Simulation summary

the ligand-exchange pathway from SiF$_4$ + AlH$_3$ to SiHF$_3$ + AlH$_2$F in the gas phase was studied in ωB97M-V//ωB97X-D3(BJ), where its Eckart transmission coefficient for the highest-energy transition state at 100 °C equals 1, its Eckart transmission coefficient for the highest-energy transition state at 200 °C equals 1, its Eckart transmission coefficient for the highest-energy transition state at 300 °C equals 1 and its Eckart transmission coefficient for the highest-energy transition state at 400 °C equals 1.
The complex formed by O substituting for P and antisite P on the In sublattice in zinc-blende InP (most stable configuration of each charge state) was studied in hybrid DFT (HSE06), where its (3+/+) charge transition level above the VBM equals 0.20 eV.